Simulation summary

Calculations on Cr$_3$W$_4$ [R$\bar{3}$m, no. 166] with GGA-PBEsol yield a bulk modulus B of 295 GPa.
Calculations on AuInS$_2$ [Pna2$_1$, no. 33] with RS-DDH yield an onset energy of strong light absorption (abs. coeff. 10/μm) of 3.178 eV, a reflectance R at λ = 589 nm of 21.76 %, a refractive index at 589 nm of 2.748, an extinction coefficient k at 589 nm of 0.000, a refractive index at 193 nm of 2.411 and an extinction coefficient k at 193 nm of 1.625.
Calculations on InGaAl8As4P6 [Pm] with GW (G0W0 from PBEsol) yield a calculated band gap E$_g$ of 1.89 eV.
Calculations on Ba$_4$Ge$_4$MgSr$_3$ [Pm, no. 6] (+2.25% biaxial strain in the (001) plane) with HSE yield an atomic volume of 35.5 Å^3/atom.
Calculations on monoclinic Ba$_2$BiO$_6$Ta (+1.5% biaxial strain in the (010) plane) with r²SCAN yield an atomic volume of 16.1 Å^3/atom.
Calculations on Co$_2$PdSn$_4$ [C2/m, no. 12] (+0.8% biaxial strain in the (100) plane) with HSE yield a calculated band gap E$_g$ of 0.00 eV.
With r2SCAN+rVV10, we obtain for CLa$_2$Pb$_2$Ru$_2$ [C2/m, no. 12] (at 2 GPa) a density of electronic states g(E) within roughly 0.2 eV on either side of the Fermi level of 0.516 states/eV per atom.
Calculations on SSc$_4$SeTe$_4$ [Pm, no. 6] with r2SCAN+D3(BJ) yield an atomic volume of 27.8 Å^3/atom.
With r²SCAN, we obtain for VW2Si6 [Immm] (at 8 GPa) a distance from silicon to the furthest atom in its first coordination sphere of 2.638 Å and a relative change in volume ΔV/V$_0$ of -3.371 %.
With TASK, we obtain for SrMgS2 [Pmmn] a reciprocal of the direction-averaged inverse hole effective mass of 0.791 m_e.
With r2SCAN-L, we obtain for AcBiK$_2$Se$_4$ [P2/m, no. 10] a calculated band gap E$_g$ of 1.94 eV.
Calculations on Ge$_3$Sn$_5$ [Fmm2, no. 42] with vdW-DF3-opt1 (remark: doubtful: it includes the strain energy of another functional's geometry) yield a heat of formation of 0.04 eV atom⁻¹.